Relaxed structures from a DFT study of Mo((CH3)3CN)2(N(CH3)2)2 adsorbed on Mo(321) precovered with 3.0 N(CH3)2 per nm²

They can include metastable forms and reference structures, such as a clean host or a free molecule. Learned potentials proposed many of the starting structures, and made any amorphous part.

A slab (C10H30Mo99N5), relaxed in rev-vdW-DF2 with the first 45 atoms held:
144
Lattice="13.6343 0 0 -5.9991 12.2436 0 0 0 27.5" pbc="T T F"
Mo 0 0 6
Mo 2.363 1.36 6
Mo 4.727 2.721 6
Mo 7.09 4.081 6
Mo 9.453 5.442 6
Mo -1.818 6.802 6
Mo 0.545 8.162 6
Mo 2.909 9.523 6
Mo 5.272 10.883 6
Mo 9.271 0.291 6.841
Mo 11.635 1.652 6.841
Mo 0.364 3.012 6.841
Mo 2.727 4.373 6.841
Mo 5.09 5.733 6.841
Mo 7.453 7.093 6.841
Mo -3.818 8.454 6.841
Mo -1.454 9.814 6.841
Mo 0.909 11.175 6.841
Mo 4.908 0.583 7.683
Mo 7.272 1.943 7.683
Mo 9.635 3.304 7.683
Mo -1.636 4.664 7.683
Mo 0.727 6.025 7.683
Mo 3.09 7.385 7.683
Mo 5.454 8.745 7.683
Mo 7.817 10.106 7.683
Mo -3.454 11.466 7.683
Mo 0.545 0.875 8.525
Mo 2.909 2.235 8.525
Mo 5.272 3.595 8.525
Mo 7.635 4.956 8.525
Mo 9.998 6.316 8.525
Mo -1.272 7.677 8.525
Mo 1.091 9.037 8.525
Mo 3.454 10.397 8.525
Mo 5.817 11.758 8.525
Mo 9.817 1.166 9.366
Mo 12.18 2.526 9.366
Mo 0.909 3.887 9.366
Mo 3.272 5.247 9.366
Mo 5.636 6.608 9.366
Mo 7.999 7.968 9.366
Mo -3.272 9.328 9.366
Mo -0.909 10.689 9.366
Mo 1.454 12.049 9.366
Mo 3.086 0.12 10.217
Mo 5.454 1.47 10.232
Mo 7.807 2.838 10.224
Mo 10.179 4.192 10.214
Mo -1.095 5.559 10.22
Mo 1.271 6.92 10.221
Mo 3.627 8.28 10.223
Mo 5.994 9.639 10.221
Mo -5.281 10.998 10.217
Mo 12.393 0.419 11.068
Mo 1.12 1.773 11.065
Mo 3.488 3.139 11.075
Mo 5.843 4.494 11.069
Mo 8.209 5.86 11.069
Mo -3.061 7.213 11.066
Mo -0.698 8.577 11.068
Mo 1.661 9.95 11.079
Mo 4.023 11.296 11.069
Mo 10.351 2.05 11.839
Mo -2.749 10.203 11.833
Mo 7.98 0.694 11.923
Mo -0.916 3.417 11.906
Mo 1.438 4.771 11.852
Mo 3.803 6.141 11.912
Mo 6.162 7.486 11.852
Mo 8.525 8.86 11.911
Mo -0.401 11.57 11.896
Mo 3.673 0.936 12.791
Mo 6.016 2.289 12.809
Mo 8.404 3.66 12.781
Mo 10.746 5.029 12.771
Mo -0.503 6.385 12.789
Mo 1.831 7.759 12.779
Mo 4.216 9.103 12.788
Mo 6.554 10.472 12.777
Mo -4.687 11.822 12.782
Mo -2.6 8.084 13.448
Mo 12.858 1.26 13.456
Mo 1.592 2.641 13.456
Mo 3.947 3.976 13.458
Mo 6.314 5.36 13.458
Mo 8.675 6.689 13.452
Mo -0.231 9.45 13.458
Mo 2.106 10.803 13.475
Mo 4.508 12.165 13.452
Mo 8.631 1.555 14.29
Mo 10.931 2.917 14.326
Mo -0.298 4.261 14.31
Mo 2.001 5.626 14.333
Mo 4.417 6.981 14.313
Mo 6.715 8.34 14.33
Mo -4.511 9.685 14.3
Mo -2.189 11.061 14.315
Mo 6.187 0.187 14.477
N 7.454 1.166 16.009
H 6.364 2.987 15.975
N -1.573 3.762 15.991
H -2.633 5.599 15.989
N 3.143 6.474 15.992
H 2.072 8.305 15.997
N 7.864 9.179 15.987
H 6.776 11.003 15.997
H 3.736 1.392 16.102
N -1.199 11.797 16.053
H -0.516 1.98 16.466
H 4.199 4.69 16.459
H 8.928 7.4 16.452
H -0.091 10.044 16.515
H 2.463 11.615 16.55
C 6.925 2.364 16.687
C -2.238 4.867 16.707
C 2.477 7.576 16.713
C 7.198 10.281 16.71
C 3.964 0.542 16.761
C 8.129 0.316 17.006
C -1.032 2.807 16.976
C 3.69 5.519 16.973
C 8.419 8.227 16.967
C -0.798 10.737 16.995
H 3.008 0.089 17.09
H 7.754 2.97 17.102
H 10.561 4.489 17.329
H 1.649 7.193 17.341
H -1.678 10.155 17.333
H 9.018 0.832 17.418
H -1.52 5.379 17.377
H 3.198 8.092 17.376
H 6.382 9.894 17.35
H 7.923 10.807 17.362
H 6.262 2.08 17.525
H 11.793 2.386 17.604
H -0.308 3.31 17.645
H 2.885 5.099 17.607
H 4.421 6.02 17.637
H 7.618 7.806 17.604
H 9.15 8.732 17.628
H 4.485 0.911 17.665
H 7.453 0.088 17.851
H -0.32 11.172 17.893

A slab (C10H30Mo99N5), relaxed in rev-vdW-DF2 with the first 45 atoms held:
144
Lattice="13.6343 0 0 -5.9991 12.2436 0 0 0 27.5" pbc="T T F"
Mo 0 0 6
Mo 2.363 1.36 6
Mo 4.727 2.721 6
Mo 7.09 4.081 6
Mo 9.453 5.442 6
Mo -1.818 6.802 6
Mo 0.545 8.162 6
Mo 2.909 9.523 6
Mo 5.272 10.883 6
Mo 9.271 0.291 6.841
Mo 11.635 1.652 6.841
Mo 0.364 3.012 6.841
Mo 2.727 4.373 6.841
Mo 5.09 5.733 6.841
Mo 7.453 7.093 6.841
Mo -3.818 8.454 6.841
Mo -1.454 9.814 6.841
Mo 0.909 11.175 6.841
Mo 4.908 0.583 7.683
Mo 7.272 1.943 7.683
Mo 9.635 3.304 7.683
Mo -1.636 4.664 7.683
Mo 0.727 6.025 7.683
Mo 3.09 7.385 7.683
Mo 5.454 8.745 7.683
Mo 7.817 10.106 7.683
Mo -3.454 11.466 7.683
Mo 0.545 0.875 8.525
Mo 2.909 2.235 8.525
Mo 5.272 3.595 8.525
Mo 7.635 4.956 8.525
Mo 9.998 6.316 8.525
Mo -1.272 7.677 8.525
Mo 1.091 9.037 8.525
Mo 3.454 10.397 8.525
Mo 5.817 11.758 8.525
Mo 9.817 1.166 9.366
Mo 12.18 2.526 9.366
Mo 0.909 3.887 9.366
Mo 3.272 5.247 9.366
Mo 5.636 6.608 9.366
Mo 7.999 7.968 9.366
Mo -3.272 9.328 9.366
Mo -0.909 10.689 9.366
Mo 1.454 12.049 9.366
Mo 3.089 0.119 10.221
Mo 5.445 1.478 10.223
Mo 7.812 2.836 10.221
Mo 10.171 4.196 10.217
Mo -1.095 5.562 10.217
Mo 1.273 6.912 10.232
Mo 3.626 8.28 10.225
Mo 5.997 9.633 10.214
Mo -5.277 11 10.22
Mo 12.391 0.411 11.066
Mo 1.12 1.775 11.069
Mo 3.479 3.148 11.08
Mo 5.841 4.494 11.068
Mo 8.212 5.86 11.068
Mo -3.061 7.214 11.065
Mo -0.693 8.581 11.075
Mo 1.663 9.936 11.069
Mo 4.028 11.302 11.07
Mo -0.931 3.401 11.833
Mo 6.169 7.492 11.839
Mo 7.979 0.684 11.852
Mo 10.342 2.058 11.911
Mo 1.417 4.768 11.896
Mo 3.799 6.136 11.924
Mo 8.537 8.859 11.906
Mo -2.743 10.213 11.852
Mo -0.379 11.583 11.912
Mo 3.649 0.957 12.78
Mo 6.034 2.301 12.788
Mo 8.372 3.67 12.777
Mo 10.765 5.02 12.781
Mo -0.508 6.379 12.79
Mo 1.835 7.73 12.811
Mo 4.223 9.102 12.781
Mo 6.564 10.471 12.772
Mo -4.685 11.827 12.789
Mo 12.852 1.283 13.448
Mo 1.585 2.65 13.46
Mo 3.923 4 13.475
Mo 6.326 5.362 13.451
Mo 8.677 6.701 13.455
Mo -2.589 8.083 13.456
Mo -0.234 9.417 13.458
Mo 2.133 10.801 13.459
Mo 4.494 12.131 13.452
Mo 6.235 0.179 14.313
Mo 8.533 1.538 14.33
Mo 10.941 2.883 14.3
Mo -0.373 4.26 14.315
Mo 4.452 6.993 14.29
Mo 6.75 8.357 14.326
Mo -4.479 9.703 14.31
Mo -2.181 11.068 14.332
Mo 2.003 5.632 14.477
H 3.894 1.506 15.996
N 9.681 2.379 15.986
H 8.596 4.205 15.996
N 0.602 5.025 16.05
N 3.285 6.586 16.012
H 2.207 8.414 16.01
N 7.881 9.2 15.991
H 6.818 11.037 15.993
N -1.039 11.916 15.991
H -0.447 6.872 16.062
H 10.744 0.599 16.452
H 4.286 4.778 16.523
H 8.94 7.418 16.462
H 0.01 10.128 16.459
H 1.695 3.272 16.551
C 4.296 0.775 16.712
C 9.013 3.48 16.709
C -0.233 6.03 16.736
C 2.77 7.779 16.708
C 7.215 10.304 16.709
C 10.233 1.426 16.967
C 0.985 3.976 17.012
C 3.961 5.718 16.993
C 8.424 8.244 16.974
C -0.496 10.958 16.973
H -1.197 5.59 17.059
H 3.607 8.375 17.122
H 3.464 0.395 17.337
H 8.193 3.093 17.345
H 0.098 3.405 17.348
H 6.381 9.924 17.331
H 5.017 1.289 17.378
H 9.736 4.002 17.366
H 4.856 6.223 17.406
H 7.934 10.816 17.378
H 2.113 7.489 17.55
H 9.431 1.004 17.601
H 10.963 1.93 17.63
H 0.282 6.407 17.639
H 7.616 7.821 17.602
H 9.148 8.747 17.644
H -1.304 10.541 17.605
H 0.235 11.457 17.638
H 3.288 5.484 17.839
H 1.455 4.422 17.909

A slab (C10H30Mo99N5), relaxed in rev-vdW-DF2 with the first 45 atoms held:
144
Lattice="13.6343 0 0 -5.9991 12.2436 0 0 0 27.5" pbc="T T F"
Mo 0 0 6
Mo 2.363 1.36 6
Mo 4.727 2.721 6
Mo 7.09 4.081 6
Mo 9.453 5.442 6
Mo -1.818 6.802 6
Mo 0.545 8.162 6
Mo 2.909 9.523 6
Mo 5.272 10.883 6
Mo 9.271 0.291 6.841
Mo 11.635 1.652 6.841
Mo 0.364 3.012 6.841
Mo 2.727 4.373 6.841
Mo 5.09 5.733 6.841
Mo 7.453 7.093 6.841
Mo -3.818 8.454 6.841
Mo -1.454 9.814 6.841
Mo 0.909 11.175 6.841
Mo 4.908 0.583 7.683
Mo 7.272 1.943 7.683
Mo 9.635 3.304 7.683
Mo -1.636 4.664 7.683
Mo 0.727 6.025 7.683
Mo 3.09 7.385 7.683
Mo 5.454 8.745 7.683
Mo 7.817 10.106 7.683
Mo -3.454 11.466 7.683
Mo 0.545 0.875 8.525
Mo 2.909 2.235 8.525
Mo 5.272 3.595 8.525
Mo 7.635 4.956 8.525
Mo 9.998 6.316 8.525
Mo -1.272 7.677 8.525
Mo 1.091 9.037 8.525
Mo 3.454 10.397 8.525
Mo 5.817 11.758 8.525
Mo 9.817 1.166 9.366
Mo 12.18 2.526 9.366
Mo 0.909 3.887 9.366
Mo 3.272 5.247 9.366
Mo 5.636 6.608 9.366
Mo 7.999 7.968 9.366
Mo -3.272 9.328 9.366
Mo -0.909 10.689 9.366
Mo 1.454 12.049 9.366
Mo 3.088 0.114 10.216
Mo 5.454 1.474 10.225
Mo 7.805 2.846 10.213
Mo 10.174 4.199 10.217
Mo -1.093 5.554 10.232
Mo 1.26 6.917 10.219
Mo 3.633 8.276 10.209
Mo 6.002 9.633 10.229
Mo -5.28 11.003 10.223
Mo 12.39 0.413 11.069
Mo 1.114 1.786 11.077
Mo 3.481 3.131 11.068
Mo 5.845 4.495 11.065
Mo 8.206 5.867 11.078
Mo -3.06 7.215 11.071
Mo -0.696 8.58 11.066
Mo 1.666 9.941 11.066
Mo 4.037 11.286 11.066
Mo 10.336 2.043 11.833
Mo 3.802 6.125 11.82
Mo -2.735 10.214 11.837
Mo 8.006 0.709 11.896
Mo -0.945 3.402 11.894
Mo 1.426 4.776 11.921
Mo 6.149 7.487 11.891
Mo 8.526 8.861 11.921
Mo -0.366 11.581 11.912
Mo 3.651 0.952 12.772
Mo 6.021 2.32 12.791
Mo 8.393 3.689 12.774
Mo 10.758 5.023 12.781
Mo -0.538 6.372 12.813
Mo 1.861 7.74 12.77
Mo 4.224 9.097 12.787
Mo 6.562 10.458 12.813
Mo -4.685 11.832 12.781
Mo 3.951 4.006 13.443
Mo 12.856 1.285 13.46
Mo 1.558 2.628 13.467
Mo 6.315 5.375 13.463
Mo 8.655 6.725 13.469
Mo -2.581 8.085 13.453
Mo -0.226 9.41 13.458
Mo 2.132 10.766 13.462
Mo 4.507 12.143 13.451
Mo 8.572 1.516 14.234
Mo 6.229 0.162 14.305
Mo 10.892 2.903 14.303
Mo 2.065 5.619 14.276
Mo 4.379 6.992 14.313
Mo -4.458 9.717 14.285
Mo -2.161 11.081 14.322
Mo -0.374 4.266 14.476
Mo 6.73 8.358 14.48
H 3.912 1.51 15.985
N -1.781 3.672 16.042
N 0.915 5.199 16.009
H 10.817 5.524 16.043
H -0.189 7.012 16.032
N 8.016 9.309 16.012
H 6.909 11.12 16.02
N -1.031 11.914 15.989
N 5.331 7.763 16.058
H 4.279 9.61 16.061
H 1.925 3.392 16.497
H 9.022 7.505 16.517
H 0.023 10.13 16.463
H -0.677 1.931 16.554
H 6.431 6.017 16.57
C 4.307 0.78 16.704
C 11.014 4.68 16.719
C 0.396 6.382 16.718
C 4.494 8.77 16.737
C 7.496 10.498 16.711
C 12.236 2.627 17.009
H 10.043 4.245 17.03
C 1.602 4.327 16.978
C 5.719 6.721 17.025
C 8.702 8.445 16.99
C -0.492 10.957 16.974
H 1.23 6.988 17.123
H 3.531 8.33 17.064
H -5.303 11.108 17.108
H 3.473 0.403 17.328
H 11.352 2.048 17.337
H 5.029 1.292 17.369
H 2.498 4.831 17.39
H 4.835 6.149 17.366
H -4.033 8.952 17.393
H -2.115 5.054 17.629
H -0.243 6.08 17.569
H 5.007 9.153 17.639
H 6.859 10.203 17.565
H -1.304 10.537 17.599
H 0.232 11.459 17.644
H 0.938 4.081 17.827
H 8.039 8.211 17.842
H -0.94 3.079 17.908
H 6.186 7.175 17.919

A slab (C10H30Mo99N5), relaxed in rev-vdW-DF2 with the first 45 atoms held:
144
Lattice="13.6343 0 0 -5.9991 12.2436 0 0 0 27.5" pbc="T T F"
Mo 0 0 6
Mo 2.363 1.36 6
Mo 4.727 2.721 6
Mo 7.09 4.081 6
Mo 9.453 5.442 6
Mo -1.818 6.802 6
Mo 0.545 8.162 6
Mo 2.909 9.523 6
Mo 5.272 10.883 6
Mo 9.271 0.291 6.841
Mo 11.635 1.652 6.841
Mo 0.364 3.012 6.841
Mo 2.727 4.373 6.841
Mo 5.09 5.733 6.841
Mo 7.453 7.093 6.841
Mo -3.818 8.454 6.841
Mo -1.454 9.814 6.841
Mo 0.909 11.175 6.841
Mo 4.908 0.583 7.683
Mo 7.272 1.943 7.683
Mo 9.635 3.304 7.683
Mo -1.636 4.664 7.683
Mo 0.727 6.025 7.683
Mo 3.09 7.385 7.683
Mo 5.454 8.745 7.683
Mo 7.817 10.106 7.683
Mo -3.454 11.466 7.683
Mo 0.545 0.875 8.525
Mo 2.909 2.235 8.525
Mo 5.272 3.595 8.525
Mo 7.635 4.956 8.525
Mo 9.998 6.316 8.525
Mo -1.272 7.677 8.525
Mo 1.091 9.037 8.525
Mo 3.454 10.397 8.525
Mo 5.817 11.758 8.525
Mo 9.817 1.166 9.366
Mo 12.18 2.526 9.366
Mo 0.909 3.887 9.366
Mo 3.272 5.247 9.366
Mo 5.636 6.608 9.366
Mo 7.999 7.968 9.366
Mo -3.272 9.328 9.366
Mo -0.909 10.689 9.366
Mo 1.454 12.049 9.366
Mo 3.089 0.114 10.209
Mo 5.457 1.472 10.23
Mo 7.815 2.838 10.23
Mo 10.169 4.201 10.213
Mo -1.094 5.555 10.219
Mo 1.263 6.924 10.217
Mo 3.629 8.282 10.218
Mo 5.997 9.631 10.23
Mo -5.284 11 10.219
Mo 12.393 0.406 11.063
Mo 1.121 1.777 11.069
Mo 3.488 3.13 11.068
Mo 5.848 4.495 11.07
Mo 8.201 5.869 11.076
Mo -3.067 7.213 11.066
Mo -0.695 8.577 11.064
Mo 1.662 9.948 11.075
Mo 4.03 11.303 11.075
Mo -0.925 3.405 11.848
Mo 3.792 6.125 11.832
Mo -2.745 10.209 11.818
Mo 7.985 0.7 11.927
Mo 10.381 2.075 11.885
Mo 1.438 4.777 11.91
Mo 6.144 7.486 11.895
Mo 8.518 8.856 11.921
Mo -0.39 11.568 11.887
Mo 3.682 0.939 12.783
Mo 6.016 2.297 12.81
Mo 8.388 3.682 12.784
Mo 10.756 5.045 12.776
Mo -0.535 6.401 12.766
Mo 1.854 7.748 12.784
Mo 4.214 9.097 12.79
Mo 6.555 10.45 12.811
Mo -4.685 11.823 12.775
Mo 1.589 2.603 13.447
Mo 3.944 3.999 13.449
Mo -2.587 8.089 13.438
Mo 12.874 1.261 13.462
Mo 6.307 5.373 13.46
Mo 8.652 6.717 13.471
Mo -0.228 9.459 13.459
Mo 2.116 10.795 13.475
Mo 4.503 12.133 13.464
Mo 8.621 1.544 14.278
Mo 10.977 2.909 14.253
Mo -0.392 4.255 14.318
Mo 2.024 5.599 14.29
Mo 4.351 6.981 14.314
Mo -4.476 9.705 14.277
Mo -2.161 11.076 14.307
Mo 6.204 0.199 14.48
Mo 6.728 8.354 14.477
N 7.459 1.175 16.01
H 6.331 2.973 15.97
N 0.753 5.094 15.97
H -0.342 6.913 15.974
N 7.992 9.327 16.008
H 6.881 11.137 15.968
H 3.782 1.43 16.098
N 5.339 7.725 16.051
H 4.291 9.57 16.098
N -1.188 11.819 16.053
H 1.81 3.311 16.435
H 6.462 5.983 16.517
H -0.081 10.066 16.52
H 9.026 7.551 16.555
H 2.466 11.629 16.566
C 6.926 2.378 16.678
C 0.079 6.192 16.689
C 7.458 10.528 16.677
C 3.986 0.574 16.758
C 4.505 8.716 16.756
C 8.14 0.337 17.013
C 1.303 4.14 16.951
C 5.739 6.663 16.992
C 8.672 8.487 17.009
C -0.791 10.758 16.997
H 3.017 0.138 17.074
H 7.754 3.009 17.055
H 3.541 8.269 17.074
H -5.349 11.148 17.076
H -0.738 5.803 17.326
H 4.863 6.067 17.314
H 0.8 6.721 17.343
H -1.672 10.176 17.332
H 9.034 0.856 17.411
H -4.088 9.019 17.433
H 6.293 2.097 17.54
H 6.809 10.247 17.527
H 0.5 3.722 17.587
H 2.035 4.643 17.612
H 4.503 0.931 17.668
H 5.02 9.077 17.666
H 7.993 8.247 17.848
H 7.47 0.124 17.866
H 6.201 7.098 17.898
H -0.316 11.194 17.896

A slab (C22H60Mo100N9), relaxed in rev-vdW-DF2 with the first 45 atoms held:
191
Lattice="13.6343 0 0 -5.9991 12.2436 0 0 0 30" pbc="T T F"
Mo 0 0 6
Mo 2.363 1.36 6
Mo 4.727 2.721 6
Mo 7.09 4.081 6
Mo 9.453 5.442 6
Mo -1.818 6.802 6
Mo 0.545 8.162 6
Mo 2.909 9.523 6
Mo 5.272 10.883 6
Mo 9.271 0.291 6.841
Mo 11.635 1.652 6.841
Mo 0.364 3.012 6.841
Mo 2.727 4.373 6.841
Mo 5.09 5.733 6.841
Mo 7.453 7.093 6.841
Mo -3.818 8.454 6.841
Mo -1.454 9.814 6.841
Mo 0.909 11.175 6.841
Mo 4.908 0.583 7.683
Mo 7.272 1.943 7.683
Mo 9.635 3.304 7.683
Mo -1.636 4.664 7.683
Mo 0.727 6.025 7.683
Mo 3.09 7.385 7.683
Mo 5.454 8.745 7.683
Mo 7.817 10.106 7.683
Mo -3.454 11.466 7.683
Mo 0.545 0.875 8.525
Mo 2.909 2.235 8.525
Mo 5.272 3.595 8.525
Mo 7.635 4.956 8.525
Mo 9.998 6.316 8.525
Mo -1.272 7.677 8.525
Mo 1.091 9.037 8.525
Mo 3.454 10.397 8.525
Mo 5.817 11.758 8.525
Mo 9.817 1.166 9.366
Mo 12.18 2.526 9.366
Mo 0.909 3.887 9.366
Mo 3.272 5.247 9.366
Mo 5.636 6.608 9.366
Mo 7.999 7.968 9.366
Mo -3.272 9.328 9.366
Mo -0.909 10.689 9.366
Mo 1.454 12.049 9.366
Mo 3.078 0.115 10.186
Mo 5.447 1.478 10.23
Mo 7.82 2.841 10.222
Mo 10.198 4.197 10.211
Mo -1.087 5.532 10.24
Mo 1.267 6.904 10.204
Mo 3.633 8.273 10.197
Mo 6.001 9.644 10.214
Mo -5.288 11.016 10.222
Mo -0.7 8.57 11.024
Mo 1.66 9.95 11.036
Mo 4.032 11.321 11.033
Mo 12.4 0.43 11.075
Mo 1.128 1.778 11.11
Mo 3.456 3.132 11.077
Mo 5.809 4.497 11.077
Mo 8.211 5.869 11.069
Mo -3.077 7.21 11.053
Mo 3.809 6.121 11.842
Mo -2.753 10.231 11.806
Mo 7.966 0.683 11.923
Mo 10.384 2.08 11.9
Mo -0.874 3.396 11.929
Mo 1.52 4.755 11.94
Mo 6.167 7.51 11.873
Mo 8.508 8.86 11.918
Mo -0.404 11.563 11.873
Mo 6.003 2.337 12.746
Mo 8.394 3.681 12.709
Mo -0.485 6.383 12.737
Mo 1.844 7.757 12.695
Mo 4.174 9.127 12.708
Mo 3.679 0.952 12.8
Mo 6.529 10.478 12.776
Mo -4.719 11.846 12.757
Mo 10.736 5.119 12.872
Mo -2.553 8.168 13.376
Mo -0.211 9.45 13.405
Mo 2.146 10.772 13.442
Mo 4.478 12.143 13.414
Mo 6.391 5.453 13.459
Mo 8.675 6.738 13.526
Mo 12.91 1.319 13.611
Mo 1.732 2.576 13.706
Mo 4.028 4.023 13.679
Mo 8.349 1.559 14.307
Mo 10.923 2.762 14.255
Mo -0.241 4.388 14.335
Mo 4.324 7.091 14.266
Mo -4.543 9.688 14.274
Mo -2.207 11.063 14.329
Mo 2.042 5.693 14.378
Mo 6.6 8.479 14.422
Mo 6.148 0.048 14.459
N 10.082 5.902 14.947
H 6.851 3.869 15.043
H -2.214 7.619 15.32
H 5.276 11.655 15.347
Mo 4.53 1.788 15.38
H 8.84 4.26 15.36
H 1.695 7.415 15.372
H 3.805 10.008 15.449
H 6.153 5.56 15.502
H -0.049 7.636 15.551
H -4.036 11.953 15.581
N 2.325 1.808 15.744
C 6.202 4.44 15.742
C -2.575 6.645 15.741
N 6.86 1.54 15.79
N 11.79 1.46 15.766
N 4.873 3.861 15.795
C 9.628 4.854 15.838
H -1.668 6.033 15.908
N 0.568 5.639 16.05
C 0.786 7.076 16.009
N 4.933 8.279 15.971
N 7.93 9.157 16.033
N -1.364 11.89 15.974
C 11.112 0.215 16.119
H 0.594 0.671 16.136
H 10.487 4.178 16.116
H 7.243 11.133 16.128
C 1.692 0.579 16.206
H 10.036 0.333 16.317
C 4.001 9.364 16.322
H -2.856 9.627 16.266
H 2.104 3.799 16.407
H 8.458 7.151 16.42
H 9.349 2.189 16.63
H 0.695 2.761 16.594
H -0.651 9.121 16.605
C 1.787 2.795 16.671
H 6.724 4.451 16.714
H -3 6.924 16.724
H 3.032 8.954 16.672
H 0.604 10.34 16.678
H -1.191 3.159 16.831
H 3.489 5.196 16.751
H 9.26 5.258 16.807
C 7.424 10.291 16.804
H 2.368 11.889 16.946
C 12.121 2.127 17.028
C 4.223 4.405 17.01
H 1.037 7.484 17.004
C 8.334 8.097 16.964
H 5.55 12.011 17.031
H 5.874 6.74 17.108
H 4.405 9.982 17.149
C 7.333 1.548 17.224
H 8.314 3.493 17.244
C 5.155 7.556 17.228
C -0.301 9.983 17.184
C -2.713 10.156 17.233
C -1.442 11.025 17.215
H 1.966 0.378 17.261
H 6.481 10.036 17.317
C 8.57 2.441 17.373
C 0.426 5.279 17.473
H 9.279 8.344 17.474
H -3.614 10.725 17.467
H -0.719 1.598 17.595
H 3.722 3.632 17.599
H 0.175 4.229 17.626
H 4.205 7.14 17.614
H 8.139 10.607 17.587
C 7.76 0.152 17.71
H 11.239 2.181 17.692
H 2.048 2.572 17.733
H 4.974 4.86 17.67
H 7.58 7.954 17.752
H 5.257 1.822 17.907
H -0.387 5.878 17.923
H 0.91 11.758 17.917
H 1.352 5.496 18.043
H 5.538 8.24 18.012
H -2.588 9.38 18.006
H 6.298 3.237 18.149
C 6.276 2.142 18.172
H -0.049 9.635 18.201
H 9.009 2.32 18.377
H 3.737 0.351 18.497
H 8.352 0.233 18.637
C -1.516 11.786 18.554
H -0.572 12.211 18.89
H 6.462 1.836 19.215
H -1.851 11.085 19.335
